Computed values

## nickeline (NiAs) (P63/mmc), (11-24) surface, no spin
r2SCAN results
surface energy: 1.03 J m⁻²

## Cd2ZrSiN4 (Pc)
HSE06 results
calculated Eg^dir: 3.01 eV

## AlSiC2 (P-3m1, trigonal)
r2SCAN results
ε_elec from r2SCAN: 6.97

## BiYS3 (P2_13, cubic)
r2SCAN+rVV10 results
remark: with most of the surface rearranged
Wulff-averaged surface energy: 0.67 J m⁻²
relative area of the most exposed facet family in the Wulff construction: 44 %
equilibrium morphology flatness: 1
elongation of the Wulff shape: 1
equilibrium morphology sphericity: 0.96
formation energy ΔEf for a 5 nm crystallite: -1.231 eV atom⁻¹